{"compound": "orthorhombic NaH₂I₃", "space_group": "Cmc2₁, no. 36", "method": "r2SCAN+rVV10", "H 1s electron count per atom (filled states)": 0.6, "normalized first moment of the occupied H 1s projected density of states about the VBM [eV]": -5.14, "I 5p electron count per atom (filled states)": 5.3, "normalized first moment of the occupied I 5p projected density of states about the VBM [eV]": -1.69}
{"compound": "CeMg3", "space_group": "Fm-3m", "method": "r2SCAN", "average QTAIM atomic volume of Ce [Å3]": 31.2, "average QTAIM atomic volume of Mg [Å3]": 23.7}